Calculated properties

crystal & symmetry & system & functional & result \\
\hline
RbLuW$_{2}$O$_{8}$ & No. 164 & - & DFT-HSE06 & total magnetic moment per atom 0.00 μB/atom \\
Cs2Tl3Zn2F9 & I4/mmm & - & r2SCAN+rVV10 & cell volume per atom 17.9 A^3/atom \\
BaNiF4 & Cmc21 & - & DFT-HSE06 & total magnetic moment per atom 0.00 μB/atom \\
potassium ferrate & No. 62 & - & r2SCAN+U & highest magnetic moment on any atom 1.42 μ_B; saturation magnetization 0.00 T; ferromagnetic stabilization energy relative to the lowest competing magnetic order -1 meV per magnetic atom \\
Tl$_{2}$CdF$_{4}$ & No. 139 & - & an optimally tuned hybrid (PBE-based) & tuned short-range Fock exchange fraction α 61.6 %; spatial spread of the Wannier orbital on which the hybrid functional is tuned 1.89 Å² \\
NbMoF6 & P4/mmm & - & r2SCAN+U & cell volume per atom 17.6 A^3/atom \\
FeTlO2 & I-42d, tetragonal & - & r2SCAN linear response, Monte Carlo & antiferromagnetic ordering temperature T_N from linear-response exchange parameters 1008 K \\
KLiSiN$_{2}$ & No. 66 & - & DFT-HSE06 & computed lowest direct bandgap 5.19 eV; volumetric mass density 2.53 g/cc \\
Li$_{4}$TeO$_{4}$ & No. 12 & - & DFT-r2SCAN & heat of formation -1.63 eV per atom \\
Rb$_{5}$CuP$_{2}$ & No. 166 & - & r2SCAN+rVV10 & heat of formation -0.36 eV per atom \\
Co$_{3}$CdN & No. 221 & double counting: fixed, kelvin: 600 & PBEsol+DMFT at 600 K with a fixed double counting & magnetic-ion character at the poorer band edge in DMFT, set to 0 if gapless or if a wide band determines the gap 0.0 % \\
La$_{2}$Zn$_{17}$ & No. 166 & - & DFT-PBE & volumetric mass density 7.19 g/cc; energy above the convex hull of competing phases -3 meV/atom; atomization energy per atom 1.70 eV per atom; DOS(E$_{F}$) 0.24 per eV per atom \\